First-principles data

[HSE06-D3(BJ)//r2SCAN+rVV10] Si(110) with a single fluorine atom chemisorbed on each first-layer silicon atom, etch step (*Si)SiF3 + HF(g) → *SiH + SiF4(g) (HF breaking the last Si-Si back bond; once the site has reacted with 2 F2), A_cell = 1.25 nm² (remark: its k-points omit Γ, so the gap may be too wide; may include the relief of strain in an etched pit): calculated electronic band gap of the thin slab model at the end of the step, including surface states, with any evolved gas removed = 2.46 eV, E_HOMO of the reacted slab (E_vac = 0, any gas product removed) = -7.38 eV, vacuum-aligned lowest unoccupied level of the product slab, free of gaseous products = -4.92 eV
[transition-state theory on rev-vdW-DF2//r2SCAN+rVV10] bare W(110) surface, MoCl5 adsorbed on a full inhibitor layer of pentanenitrile (bound by BuCN → C5H8N* + ½ H2; 2.7 per nm²), supercell area 1.48 nm², p_gas = 10 Pa (remark: not checked against measurements; with estimated vibrations): log10 θ_eq of the intact molecule at 400 °C, neglecting reactions = -3.6
[RPBE//r2SCAN+rVV10] CoCl2(10-14) slab, reaction CoH* + Cl* + H2(g) → CoH2* + HCl(g) at a top Co atom (originally bonded to 5 Cl), 1.49 nm² slab cell (remark: not checked against measurements; a state may be metastable; another spin state is close in energy; includes a rearrangement of the surface): reaction energy of ligand uptake = 0.35 eV
[scalar-relativistic Hartree-Fock] isolated neutral P–Os atom pair, lowest electronic state found, relative to the separated-atom limit (remark: not checked against measurements): interaction energy at a separation of 0.25 Å = 10555.0 eV, interaction energy at a separation of 0.3 Å = 6737.7 eV, interaction energy at a separation of 0.35 Å = 4518.3 eV, interaction energy at a separation of 0.4 Å = 3140.2 eV, interaction energy at a separation of 0.45 Å = 2224.2 eV, interaction energy at a separation of 0.5 Å = 1601.1 eV
[DFT-r2SCAN] Σ3 (111)[1-10] symmetric tilt grain boundary in fcc Ir, pulled along its normal at 0 K with the lateral lattice held, 12-site bicrystal 2.7 Å across at its narrowest with boundaries 13 Å apart (remark: not checked against measurements): change in the ideal tensile strength from the perfect crystal's (that being pulled the same way in its smallest cell) = -10.7 %
[DFT-HSE06] N_O defect in a-In-Ga-Zn-O with a cation ratio of In:Ga:Zn = 3:1:1, O site originally coordinated by two Zn at 1.91 and 1.94 Å and one In at 2.10 Å (remark: a learned potential made the glass; not checked against measurements, and a related check on crystals missed; a single hole may be bound too weakly; one site in one model; may include the glass's own relaxation): E_CBM - E(−/0) = 0.05 eV, acceptor ionization energy (−/0) = 2.17 eV
[RPBE] Σ3 (22-1)/(001)[1-10] asymmetric tilt grain boundary in fluorite NiSi2 (remark: not checked against measurements): grain-boundary energy, γ_GB = 0.565 J/m²
[DFT-r2SCAN] amorphous Ga-Zn oxide (Ga:Zn = 5:1), O atom (bonded to 2 Ga and 1 Zn; 3.08 Å from the defect) at an O vacancy holding two H (charge 0; as two H on metals; the missing O was bonded to 2 Ga and 2 Zn; nearest metals Zn at 1.8 Å, Ga at 2.0 Å, Ga at 2.1 Å, Zn at 2.3 Å and Ga at 3.3 Å) (remark: such values missed their lab check; a learned potential made the glass): ¹⁷O NMR quadrupolar coupling parameter C_Q = 5.80 MHz, asymmetry η_Q of the quadrupole coupling tensor = 0.63
[transition-state theory on rev-vdW-DF2//r2SCAN+rVV10] bare Ru(0001), reaction BuSH → SBu* + H* (by S-H scission; BuSH = butanethiol), 1.01 nm² cell, gas at 10 Pa (remark: this method missed its lab check on sticking probabilities): log10(r_net / s⁻¹) per site at 150 °C, competing reactions neglected = 4.4, log10(r_net / s⁻¹) per site at 250 °C, competing reactions neglected = 4.4, log10(r_net / s⁻¹) per site at 350 °C, competing reactions neglected = 4.3, log10(r_net / s⁻¹) per site at 450 °C, competing reactions neglected = 4.3
[RPBE-D3//r2SCAN+rVV10] MeOH adsorbed on bare monoclinic ZrO2(-111), molecularly adsorbed at 0.75 per nm²: E_slab+ads − E_slab − E_ads,free = -1.11 eV
[DD-PBE0] F_O defect in a-In-Ga-Zn-O with a cation ratio of In:Ga:Zn = 5:1:3, fourfold-coordinated O site, originally 1.92 Å from Ga, 2.14 Å from Zn, 2.26 and 2.28 Å from two In (remark: a learned potential made the glass; not checked against measurements; one site in one model): E_CBM - E(−/+) = -0.43 eV
[r2SCAN+rVV10] amorphous hydrogenated silicon carbide (a-SiC:H) containing 42 at.% hydrogen (Si40C44H60 model), one N2 molecule, one amorphous cell, at the diffusion path's bottleneck, nearest atom 1.39 Å from its center in the gas-free matrix, minimum penetrant–matrix distance N–H 2.11 Å (remark: not checked against measurements; the glass is a bond-switching model): activation energy for permeation, from the gas phase to the top of the easiest path through the glass = 1.08 eV, percolation barrier for diffusion through the glass, measured from the deepest site = 1.26 eV, zero-point energy (ZPE) correction to the energy barrier for permeation = 0.05 eV
[scalar-relativistic CCSD(T)] isolated neutral Br–Lu atom pair, lowest-energy state found, classical scattering from the repulsive branch, as a function of c.m. collision energy (remark: not checked against measurements; less sure, as one determinant describes the pair poorly): momentum transfer cross-section σ_mt at a collision energy of 100 eV = 4.95 Å², momentum transfer cross-section σ_mt at a collision energy of 300 eV = 3.10 Å², momentum transfer cross-section σ_mt at a collision energy of 1000 eV = 1.73 Å²
[transition-state theory on HSE06-D3(BJ)//r2SCAN+rVV10] bare silicon (001) wafer surface, 2×1 reconstructed, reaction Ge2H6(g) → Ge2H5* + H* (dissociative adsorption; Ge2H5 goes to the Ge atom and H to the Si atom) at the two atoms of one dimer (bare Si and bare Ge), in-plane supercell area 2.36 nm² (remark: r2SCAN+rVV10 missed its lab check on barriers; a barrierless path may exist): log10 r (r in s⁻¹ per free site), from the gas phase at 1 Torr and 600 °C = 4.0, log10 r (r in s⁻¹ per free site), from the gas phase at 1 Torr and 800 °C = 3.6, log10 r (r in s⁻¹ per free site), from the gas phase at 1 Torr and 1000 °C = 3.3, log₁₀ of the first-order rate constant for reaction from the adsorbed state, in s⁻¹, at 400 °C = 9.0, log₁₀ of the first-order rate constant for reaction from the adsorbed state, in s⁻¹, at 600 °C = 9.8, log₁₀ of the first-order rate constant for reaction from the adsorbed state, in s⁻¹, at 800 °C = 10.3
[PBEsol on HSE06 geometries] beta-Si3N4, As dopant on a N site (As_{N}), charge +1, spin 1/2, on the N site with 3 Si at a mean 1.73 Å, about C3h symmetry, nucleus: Si with 4 N at 1.72 to 1.74 Å, 4.39 Å from the atom with the most spin, mean of 6 alike (remark: this charge is never the stable one): spin density integrated over the atom's Voronoi cell = 0.001 electrons
[DFT-r2SCAN] HfO2 [Pca21, no. 29], H interstitial (H_{i}), total magnetization (μB): 0 for q = +1, 1 for q = 0 (remark: one charge is never the lowest (negative U); from an extrapolated curve; such values missed their lab check): Franck–Condon shift d_FC in charge state 0, from the geometry of charge state +1 = 1.34 eV, S_HR in charge state 0, from the geometry of charge state +1 = 31
[r2SCAN with HSE06 band edges] ZrHfO4 [P-1, no. 2], Al dopant on a Zr site (Al_{Zr}), ordered alloy (remark: this method missed its lab check): upper limit of the stable charge-state range = 1 e, lowest thermodynamically stable charge state = -1 e
[r2SCAN on r2SCAN+rVV10 geometries] RuAl(110) (clean surface), surface Ru atom (bonded to 6 Al and 4 Ru, and to C and O of the adsorbate; level with the adsorbate-free surface's top heavy atom) beside intact adsorbed hexafluoroacetylacetone (enol), coverage = 1.00/nm2: Bader charge on Ru in the ground state = -1.24 e, QTAIM charge of Ru in the presence of the core hole, including the hole's charge = -1.21 e
[HSE06 ΔSCF on r2SCAN geometries] a-In-Ga-O (cation ratio In:Ga = 1:5), random atom, without defects (remark: not checked against measurements; a learned potential made the glass): average Ga 2p chemical shift from the mean gallium binding energy in the defect-free film (4 sites) = -0.03 eV, Ga 2p core-level binding energy shift relative to the Ga average in the defect-free film (minimum over 4 sites) = -0.53 eV, ΔBE(Ga 2p) relative to the Ga mean in the defect-free film (max of 4 sites) = 0.30 eV, 1-standard-deviation spread of the Ga 2p XPS chemical shift over 4 sites = 0.36 eV, average In 3d chemical shift from the mean indium binding energy in the defect-free film (4 sites) = 0.09 eV, In 3d core-level binding energy shift relative to the In average in the defect-free film (minimum over 4 sites) = -0.39 eV
[rev-vdW-DF2] the reaction ScCp2Cl* + Al(CH3)2* → ScCp2* + Al(CH3)2Cl* on Al/Sc-terminated Al3Sc(111) (remark: the saddle is only one stage's, and another may be higher; DFT didn't follow the whole path): TS Sc···Cl distance (bond cleavage) = 3.96 Å, d(Cl–Al) at the transition state for the incipient bond = 2.26 Å, magnitude of the imaginary frequency at the transition state in the rigid-slab approximation = 22 cm^-1, net Bader charge on the adsorbate in the activated complex = -0.17 e, zero-point energy correction to the forward activation energy = -0.02 eV
[r2SCAN+rVV10] pristine Rh(111), surface Rh atom (bonded to 9 Rh, and to B of the adsorbate; 0.1 Å below the adsorbate-free surface's top heavy atom) beside intact adsorbed BCl3, coverage = 1.01/nm2 (remark: at best metastable, as a reacted form is lower): length of the shortest rhodium–rhodium bond = 2.62 Å, longest Rh–Rh bond length = 2.72 Å, Rh–B bond length to the adsorbate = 2.02 Å
[r2SCAN+rVV10] fluorinated anatase TiO2(101) at an F density of 10.3 per nm², top Ti atom (originally bonded to 4 O and 2 F) carrying 1 hfac (the surface has 1 F fewer), 1.16 nm² slab cell: atomic charge of Ti from Bader analysis = 2.39 e, net Bader charge of all ligands = -0.51 e, displacement of the Ti atom toward the vacuum = 0.19 Å, shortest Ti–surface bond length = 1.88 Å, number of surface bonds retained by the Ti atom = 5
[r2SCAN ΔSCF on HSE06 geometries] HfSiO4/Si(001) interface, Hf atom (bonded to 6 O at 1.97 to 2.68 Å; 3.1 Å into the amorphous HfSiO4 from the interface) in a stack (remark: atoms' shifts narrowly missed their lab check; one small model of the interface; the frozen core made Hf's shifts 21% too large in test molecules): hafnium 4f binding energy minus its average over the interior of the amorphous HfSiO4 layer = -0.53 eV
[r2SCAN ΔSCF on HSE06 geometries] SiO2 on the polar faces of GaN, Ga atom (bonded to 3 N at 1.87 to 1.89 Å; 2.3 Å from the defect's centre; 1.0 Å into the GaN from the interface at the Ga face (0001) of GaN) at an O vacancy (charge +2; 1.2 Å into the amorphous SiO2 from the interface at the Ga face (0001) of GaN) in a stack (remark: atoms' shifts narrowly missed their lab check; one small model of the interface; atoms move off their sites): Ga 2p core-level shift relative to the mean binding energy inside defect-free GaN = 1.71 eV
[TASK] O vacancy with added 2 H near the interface of SiO2 on the polar faces of 4H-SiC, a-SiO2, 0.9 Å from interface 1 with the Si-terminated (0001) face of 4H-SiC (remark: one site in one model; a metastable level in HSE06; the passivant doesn't stay bonded at the defect; the same calculation in HSE06 missed its lab check): thermodynamic transition level ε(+4/+3) relative to the 4H-SiC valence band maximum = 0.12 eV, thermodynamic transition level ε(+2/+1) relative to the 4H-SiC valence band maximum = 1.95 eV
[ωB97M-V/SMD//B3LYP-D4] rupture by the aqueous OH⁻ anion of the silicon-silicon bond in the Si(OSiH3)3-SiH3 cluster used to model silicon covered by its native oxide, 1 M etchant, 3 more waters treated explicitly, associative channel (remark: this method missed its lab check; the change with temperature is unreliable): maximum Gibbs energy rise from the reactants or any minimum to a later transition state at 80 °C = 54.3 kJ/mol, log10(k_Eyring/s⁻¹) per bond at 80 °C with 1 mol/L etchant = 4.8
[PBEsol ΔSCF on r2SCAN geometries] wurtzite ZnO [P63mc], P on O's site, charge -1, atom: O with 4 Zn at 1.95 to 2.00 Å, 3.4 Å from the defect (remark: such values missed their lab check): O 1s core-electron binding energy shift (ΔCEBE) relative to the pristine lattice = -0.54 eV
[B2GP-PLYP-D3(BJ)//ωB97X-D3(BJ)] the gas-phase dissociative ionization e⁻ + ZnH(iPr) → Zn(iPr) + H⁺ + 2 e⁻ (remark: not checked against measurements): thermochemical threshold at 0 K = 16.71 eV
[PBEsol ΔSCF on r2SCAN+rVV10 geometries] CoSi2(111) (bare, Si-Co-Si termination), Cl atom (in Cl2In; bonded to In) of reacted InCl3 (split into Cl2In (on Co and Si) and Cl (on Co and Si)), coverage = 0.91/nm2 (remark: not checked against measurements; other products may be lower; a charge-transfer final state, so the main line may lie higher): ΔE_B(Cl 2p3/2) relative to In-bonded Cl in InCl3 gas with the surface's pre-adsorption work function added = -2.40 eV
[ωB97M-V//ωB97X-D3(BJ)] gaseous Ga(acac)2⁻, rearranged, anion of: bis(acetylacetonato)gallium: ground-state spin multiplicity (2S + 1) = 1
[rev-vdW-DF2] sublimation of Al2I6, P21/c molecular crystal with 2 formula units in the primitive unit cell (remark: this method missed its lab check on differences between like compounds; probably too high, as the crystal has no thermal expansion or disorder; a very soft mode may overstate the entropy and pressure): entropy of sublimation at 298 K and 1 bar = 216 J/(mol K)
[DFT-r2SCAN] Cu [Fm-3m], Cr on Cu's site next to a vacancy of Cu, in the lowest form on its migration path: site-projected magnetic moment at the solute, μ_solute = 3.5 μB, ΔM_tot (defective minus pristine cell) = 4.3 μB